crystal	space group	method	remark	result
CoNi2Al3	P4/mmm	LAK	-	density of states within about 0.2 eV of the Fermi level 0.426 states/eV per atom
orthorhombic Sr₃CoN₃	Cmcm	DFT-PBEsol	-	net magnetic moment 0.00 μB/atom
orthorhombic NiPt₃Te₄	Fmmm	PBEsol+DMFT	-	calculated band gap 0.00 eV
CsKCa2P2	P4mm	PET-OMat-S (machine-learned potential)	without LO-TO splitting	highest zone-center phonon frequency 236 cm-1